With ωB97X-D3(BJ), we obtain for the reactant complex of the gas-phase protolysis Rh(acac)(cod) + H2O2 → Rh(OOH)(cod) + Hacac (singlet; Hacac: acetylacetone (enol), acac: acetylacetonate, cod: 1,5-cyclooctadiene) an entropy relative to the separated reactants at 298 K and 1 bar of -146.5 J/(mol K) and an overall charge on the first reactant's atoms by Hirshfeld (stockholder) partitioning of 0.09 e.
With ωB97X-D3(BJ), we obtain for the reactant complex for gas-phase abstraction from Zn(C2H5)2 by atomic oxygen to give Zn(CH3CH)(C2H5) and OH (S = 1) an entropy relative to the separated reactants at 298 K and 1 bar of -98.4 J/(mol K), a bond length d_Zn–O of the additional bond between the two reacting species of 1.83 Å, a Mayer bond order of the additional Zn–O bond between the two reactants of 0.89, an overall charge on the first reactant's atoms by Hirshfeld (stockholder) partitioning of 0.35 e and a spin density summed over the first reactant's atoms of 1.04.
Calculations on the product complex of the gas-phase ligand exchange Hf(N(CH3)2)3Cp + Si2H6 → HfH(N(CH3)2)2Cp + CH3N(CH3)SiH2SiH3 (singlet spin state) with ωB97X-D3(BJ) yield an entropy relative to the separated reactants at 298 K and 1 bar of -208.5 J/(mol K), a bond length d_Hf–Si of the additional bond between the two reacting species of 3.19 Å, a Mayer bond order of the additional Hf–Si bond between the two reactants of 0.19 and an overall charge on the first reactant's atoms by Hirshfeld (stockholder) partitioning of 0.19 e.
Calculations on the prereaction complex for gas-phase formation of GeCl3N(CH3)2 and HCl from GeCl4 and HN(CH3)2 by protonolysis (singlet spin state) with ωB97X-D3(BJ) yield an entropy relative to the separated reactants at 298 K and 1 bar of -163.5 J/(mol K) and an overall charge on the first reactant's atoms by Hirshfeld (stockholder) partitioning of -0.23 e.
Calculations on the product complex of the gas-phase oxygen transfer Mo(CH2CHCHCH2)2 + N2O → MoO(CH2CHCHCH2)2 + N2 (triplet) with ωB97X-D3(BJ) yield an entropy relative to the separated reactants at 298 K and 1 bar of -97.0 J/(mol K), an overall charge on the first reactant's atoms by Hirshfeld (stockholder) partitioning of 0.38 e and a spin density summed over the first reactant's atoms of 1.75.
Calculations on the reactant complex of the gas-phase oxidative addition IrCp(CO) + Cl2 → IrCpCl2(CO) (S = 1) with ωB97X-D3(BJ) yield an entropy relative to the separated reactants at 298 K and 1 bar of -112.5 J/(mol K), an overall charge on the first reactant's atoms by Hirshfeld (stockholder) partitioning of -0.03 e and a spin density summed over the first reactant's atoms of 1.94.
Calculations on the reactant complex of the gas-phase ligand exchange SiH2ClCH3 + BH3 → SiH3Cl + BH2CH3 (singlet) with ωB97X-D3(BJ) yield an entropy relative to the separated reactants at 298 K and 1 bar of -137.6 J/(mol K), a bond length d_Si–B of the additional bond between the two reacting species of 2.15 Å, a Mayer bond order of the additional Si–B bond between the two reactants of 0.37, a bond length d_H–B of the additional bond between the two reacting species of 1.29 Å, a Mayer bond order of the additional H–B bond between the two reactants of 0.45 and an overall charge on the first reactant's atoms by Hirshfeld (stockholder) partitioning of 0.17 e.
With ωB97X-D3(BJ), we obtain for the reactant complex of the gas-phase ligand exchange Co(tmeda)Cl2 + SiH3N(CH3)2 → Co(N(CH3)2)(tmeda)Cl + SiH3Cl (quartet; tmeda: tetramethylethylenediamine) an entropy relative to the separated reactants at 298 K and 1 bar of -206.9 J/(mol K), an overall charge on the first reactant's atoms by Hirshfeld (stockholder) partitioning of -0.05 e and a spin density summed over the first reactant's atoms of 2.93.
Calculations on the precursor complex for the gas-phase Ta(CH3)3Cl2 + GeH2 → Ta(GeH2Cl)(CH3)3Cl insertion (singlet spin state) with ωB97X-D3(BJ) yield an entropy relative to the separated reactants at 298 K and 1 bar of -187.1 J/(mol K), a bond length d_Ta–H of the additional bond between the two reacting species of 1.96 Å, a Mayer bond order of the additional Ta–H bond between the two reactants of 0.40, a bond length d_C–Ge of the additional bond between the two reacting species of 2.03 Å, a Mayer bond order of the additional C–Ge bond between the two reactants of 0.92 and an overall charge on the first reactant's atoms by Hirshfeld (stockholder) partitioning of -0.06 e.
With ωB97X-D3(BJ), we obtain for the reactant complex of the gas-phase ligand exchange WH2Cp2 + BCl3 → WHCp2Cl + BHCl2 (singlet spin state) an entropy relative to the separated reactants at 298 K and 1 bar of -158.7 J/(mol K), a bond length d_W–B of the additional bond between the two reacting species of 3.08 Å, a Mayer bond order of the additional W–B bond between the two reactants of 0.18 and an overall charge on the first reactant's atoms by Hirshfeld (stockholder) partitioning of 0.40 e.
With ωB97X-D3(BJ), we obtain for the reactant complex (RC) for ZrCl4 + HN(CH3)2 → Zr(N(CH3)2)Cl3 + HCl (protolysis, gas phase) (singlet spin state) an entropy relative to the separated reactants at 298 K and 1 bar of -161.8 J/(mol K) and an overall charge on the first reactant's atoms by Hirshfeld (stockholder) partitioning of -0.23 e.
With ωB97X-D3(BJ), we obtain for the precursor complex for the gas-phase BBr3 + GeH2 → BBr2GeH2Br insertion (singlet spin state) an entropy relative to the separated reactants at 298 K and 1 bar of -145.6 J/(mol K), a bond length d_B–H of the additional bond between the two reacting species of 1.29 Å, a Mayer bond order of the additional B–H bond between the two reactants of 0.59 and an overall charge on the first reactant's atoms by Hirshfeld (stockholder) partitioning of -0.16 e.
With ωB97X-D3(BJ), we obtain for the product complex of the vapor-phase ligand redistribution MoH(O)2Cl + SiH4 → MoH2(O)2 + SiH3Cl (singlet spin state) an entropy relative to the separated reactants at 298 K and 1 bar of -132.5 J/(mol K) and an overall charge on the first reactant's atoms by Hirshfeld (stockholder) partitioning of -0.09 e.
With ωB97X-D3(BJ), we obtain for the prereaction complex for gas-phase formation of Al(CH3CH2O)(CH3)Cl and CH4 from Al(CH3)2Cl and CH3CH2OH by protonolysis (singlet spin state) an entropy relative to the separated reactants at 298 K and 1 bar of -165.9 J/(mol K) and an overall charge on the first reactant's atoms by Hirshfeld (stockholder) partitioning of -0.30 e.
Calculations on the reactant complex of the gas-phase protolysis HfCl4 + (CH3)3CNH2 → Hf((CH3)3CNH)Cl3 + HCl (singlet) with ωB97X-D3(BJ) yield an entropy relative to the separated reactants at 298 K and 1 bar of -161.9 J/(mol K) and an overall charge on the first reactant's atoms by Hirshfeld (stockholder) partitioning of -0.23 e.
Calculations on the product complex of the gas-phase abstraction SiH(N(CH3)2)3 + O → Si(N(CH3)2)3 + OH (S = 1) with ωB97X-D3(BJ) yield an entropy relative to the separated reactants at 298 K and 1 bar of -97.5 J/(mol K), an overall charge on the first reactant's atoms by Hirshfeld (stockholder) partitioning of 0.21 e and a spin density summed over the first reactant's atoms of 1.04.
With ωB97X-D3(BJ), we obtain for the reactant complex of the gas-phase oxidative addition Ir(Me-amd)(CO)2 + SiH2Cl2 → IrH(Me-amd)(SiHCl2)(CO)2 (singlet; Me-amd: N,N'-dimethylacetamidinate) an entropy relative to the separated reactants at 298 K and 1 bar of -168.6 J/(mol K) and an overall charge on the first reactant's atoms by Hirshfeld (stockholder) partitioning of 0.08 e.
With ωB97X-D3(BJ), we obtain for the product complex of the gas-phase protolysis Hf(CH3O)4 + HCOOH → Hf(CH3O)3(HCOO) + CH3OH (singlet) an entropy relative to the separated reactants at 298 K and 1 bar of -160.6 J/(mol K) and an overall charge on the first reactant's atoms by Hirshfeld (stockholder) partitioning of 0.08 e.
Calculations on the prereaction complex for gas-phase formation of NiClI and HCl from NiCl2 and HI by protonolysis (S = 1) with ωB97X-D3(BJ) yield an entropy relative to the separated reactants at 298 K and 1 bar of -105.2 J/(mol K), an overall charge on the first reactant's atoms by Hirshfeld (stockholder) partitioning of -0.29 e and a spin density summed over the first reactant's atoms of 1.90.
With ωB97X-D3(BJ), we obtain for the product complex of the gas-phase protolysis Ta(N(CH3)2)5 + HCOOH → Ta(N(CH3)2)4(HCOO) + HN(CH3)2 (singlet) an entropy relative to the separated reactants at 298 K and 1 bar of -189.2 J/(mol K) and an overall charge on the first reactant's atoms by Hirshfeld (stockholder) partitioning of 0.19 e.
With ωB97X-D3(BJ), we obtain for an intermediate of the gas-phase ligand exchange Ti(CH3)CpCl2 + Al(CH3)3 → Ti(CH3)2CpCl + Al(CH3)2Cl (singlet spin state, old bonds retained alongside the new) an entropy relative to the separated reactants at 298 K and 1 bar of -201.9 J/(mol K) and an overall charge on the first reactant's atoms by Hirshfeld (stockholder) partitioning of 0.09 e.
Calculations on an intermediate of the gas-phase ligand exchange Ta(CH3O)5 + SiH3N(CH3)2 → Ta(N(CH3)2)(CH3O)4 + SiH3OCH3 (singlet spin state, old bonds retained alongside the new) with ωB97X-D3(BJ) yield an entropy relative to the separated reactants at 298 K and 1 bar of -228.4 J/(mol K) and an overall charge on the first reactant's atoms by Hirshfeld (stockholder) partitioning of 0.02 e.
Calculations on the product complex of the gas-phase silylation MoI4 + Si2H6 → Mo(SiH3)I3 + SiH3I (triplet) with ωB97X-D3(BJ) yield an entropy relative to the separated reactants at 298 K and 1 bar of -135.6 J/(mol K), an overall charge on the first reactant's atoms by Hirshfeld (stockholder) partitioning of 0.08 e and a spin density summed over the first reactant's atoms of 1.95.
With ωB97X-D3(BJ), we obtain for the product complex of the gas-phase abstraction Ru(C6H6)(chd) + F → Ru(cyclo[CH2CHCHCHCHCH])(C6H6) + HF (doublet; chd: 1,3-cyclohexadiene) an entropy relative to the separated reactants at 298 K and 1 bar of -101.7 J/(mol K), an overall charge on the first reactant's atoms by Hirshfeld (stockholder) partitioning of 0.23 e and a spin density summed over the first reactant's atoms of 1.00.